First-principles data

1. Cl-covered Re(0001) (5.7 Cl atoms per nm² on the terrace), etch step *ReCl4 + *Cl → ReCl5(g) (the Re is an adatom, and takes Cl from the terrace), 1.05 nm² slab cell: rev-vdW-DF2//r²SCAN+rVV10 (remark: not checked against measurements; the open-shell product is less sure) reaction energy (to the separated products) 4.24 eV